With HISS, we obtain for In replacing Al (InAl) in corundum (Al₂O₃) (net spin 1 μB at charge -1 and 0 μB at charge -2) (remark: one charge is never the lowest (negative U); such values missed their lab check) a Franck–Condon relaxation energy in charge state -1 after a vertical transition from charge state -2 of 1.58 eV, a S (q = -1, from the q = -2 geometry) of 33, an energy of the effective phonon mode at charge -1, 1D configuration coordinate for the -1/-2 transition of 41 meV, a Franck–Condon relaxation energy in charge state -2 after a vertical transition from charge state -1 of 1.50 eV, a S (q = -2, from the q = -1 geometry) of 32 and an energy of the effective phonon mode at charge -2, 1D configuration coordinate for the -1/-2 transition of 39 meV.
Calculations on As on Si's site next to Sb on Si's site in diamond cubic Si (space group Fd-3m) (net spin 0 μB at charge +2 and 1 μB at charge +1) with DFT-r2SCAN (remark: the pair isn't bound at some charges; such values missed their lab check) yield a Franck–Condon relaxation energy in charge state +2 after a vertical transition from charge state +1 of 0.04 eV, a S (q = +2, from the q = +1 geometry) of 1.8, an energy of the effective phonon mode at charge +2, 1D configuration coordinate for the +2/+1 transition of 23 meV, a Franck–Condon relaxation energy in charge state +1 after a vertical transition from charge state +2 of 0.03 eV, a S (q = +1, from the q = +2 geometry) of 1.6 and an energy of the effective phonon mode at charge +1, 1D configuration coordinate for the +2/+1 transition of 17 meV.